Computed values

Within DFT-r2SCAN, Co₂Rh₄GaAl (space group P4/mmm) is found to have an average interband ε₂ between 800 and 2500 nm of 26.
Within r2SCAN+rVV10, Ba₁₁Cd₆Sb₁₂ (space group C2/m) is found to have a calculated band gap Eg of 0.45 eV.
Mg3Zn2In (space group P4/mmm) was studied in DFT-r2SCAN, where its average Bader charge of Mg equals 1.51 e, its average Bader charge of Zn equals -1.66 e and its average Bader charge of In equals -1.22 e.
RbK₂OBr (space group P4/mmm) was studied in r2SCAN+rVV10, where its mean atomic volume equals 28.9 Å³/atom.
KTaBr₃Cl₃ (space group R3m) was studied in r2SCAN+rVV10 shifted to the HSE06 gap, where its refractive index for 589 nm light polarised normal to the c axis equals 2.09 and its refractive index at 589 nm for light polarized along c equals 2.06.
Within DFT-r2SCAN, Mg6Ga5N (space group R-3c) is found to have a mean atoms-in-molecules (AIM) basin volume for Mg of 6.7 Å3, a mean atoms-in-molecules (AIM) basin volume for Ga of 30.6 Å3 and a mean atoms-in-molecules (AIM) basin volume for N of 22.0 Å3.
PaTcH₅ (space group Immm) was studied in DFT-r2SCAN, where its interband ε2 at 0.5 eV equals 20, its interband ε2 at 0.75 eV equals 22, its interband ε2 at 1 eV equals 17, its interband ε2 at 1.25 eV equals 12, its interband ε2 at 1.5 eV equals 10 and its interband ε2 at 2 eV equals 16.
RbIF₈ (space group P4/nmm) was studied in DFT-r2SCAN, where its mean atomic volume equals 14.4 Å³/atom.
Fr2TlAgI6 (space group Fm-3m) was studied in r2SCAN+rVV10, where its interband ε2 at 0.5 eV equals 6.4, its interband ε2 at 0.75 eV equals 8.5, its interband ε2 at 1 eV equals 7.6, its interband ε2 at 1.25 eV equals 5.1, its interband ε2 at 1.5 eV equals 4.0 and its interband ε2 at 2 eV equals 1.7.
Within r2SCAN+rVV10, Y4AgTe2Se (space group P2/m) is found to have a bare conduction-electron plasma energy Ep of 2.79 eV, a smallest eigenvalue of the unscreened plasma frequency tensor of 2.37 eV, a lowest-energy plasmon of 15.03 eV, a solar absorptance of an opaque sample of 55 %, a visible light transmittance of a 10 nm film of 52 % and a width of the hyperbolic frequency range of 0.00 eV.
GdY₂N₃ (space group P3̄m1) was studied in DFT-r2SCAN, where its mean atomic volume equals 14.9 Å³/atom.
Within DFT-r2SCAN, Li₄O(CO₃) (space group Cm) is found to have an energy separation ΔE to the next valence band of 0.18 eV.
Within DFT-HSE06, W2N3 (space group P63/mmc) is found to have a calculated band gap with SOC of 0.00 eV.
Within DFT-r2SCAN, Pt₂Cu₅Au₂ (space group C2/m) is found to have an elastic stiffness constant C11 of 209 GPa, an elastic stiffness constant C12 of 165 GPa, an elastic stiffness constant C13 of 163 GPa, an elastic stiffness constant C22 of 237 GPa, an elastic stiffness constant C23 of 160 GPa and an elastic stiffness constant C33 of 223 GPa.
Within r2SCAN+U, KMgMoF₆ (space group Imma) is found to have a net spin moment of 0.33 Bohr magnetons per atom.
C₁₆H₃₂N₆NiO₁₄ (space group P1̄) was studied in r2SCAN+rVV10, where its convex hull distance ΔE_hull equals 151 meV per atom, its atomisation energy per atom equals 4.50 eV atom⁻¹ and its mass per unit volume equals 1.68 g/cc.